First-principles data

We ran r2SCAN+rVV10 on triclinic La2SbO5 (space group P-1, no. 2) and found that its E_form is -3.00 eV/atom.
When monoclinic Bi2PdHfO6 (space group P2_1/c, no. 14) is calculated with r2SCAN, the ρ is 9.39 g/cm³, the E_compound − E_competing phases is 16 meV/atom and the cohesive energy of the solid is 5.10 eV/atom.